{"formula": "In2Rh", "sg": "Fm-3m, cubic", "case": "(111)-oriented surface, 10.9-Å-thick slab", "xc": "PET-OMAD-S (machine-learned potential)", "surface formation energy [J/m²]": 0.87}